First-principles data

InRu₂Ta (Fm-3m) / WC / density of electronic states g(E) within roughly 0.2 eV on either side of the Fermi level: 0.165 states/eV per atom / Fermi velocity averaged over the Fermi surface: 2.732 10⁵ m/s
PdBaSiGe₂ (I4mm), (100) surface plane, 9.0 Å film / HSE06 / density of electronic states g(E) within roughly 0.2 eV on either side of the Fermi level: 0.354 states/eV per atom
HfSbTe₄ (C2/m) / HSE06+D3(BJ) / density of electronic states g(E) within roughly 0.2 eV on either side of the Fermi level: 0.343 states/eV per atom
LaCaS₂, thin (110)-oriented layer, about 12 Å thick ({100} on the underlying cubic axes), with Sr for the outermost Ca / HSEsol / density of electronic states g(E) within roughly 0.2 eV on either side of the Fermi level: 0.274 states/eV per atom
GaRh₂YSi (P4/nmm), (100) surface plane, 8.1 Å film / AM05 (remark: doubtful) / density of electronic states g(E) within roughly 0.2 eV on either side of the Fermi level: 0.539 states/eV per atom
MnCrSe₄ (P2/m) / optB86b-vdW / density of electronic states g(E) within roughly 0.2 eV on either side of the Fermi level: 0.387 states/eV per atom / DOS spin polarization near E_F: 59.81 % / highest spin moment of any atom: 2.999 μ_B
TiVSn (I4/mmm), (001) surface, 7.1 Å film / LDA / density of electronic states g(E) within roughly 0.2 eV on either side of the Fermi level: 0.863 states/eV per atom
ZnIr₂Zr (Fm-3m), (110) surface plane, 4.4 Å film / HSE12+SOC / density of electronic states g(E) within roughly 0.2 eV on either side of the Fermi level: 0.408 states/eV per atom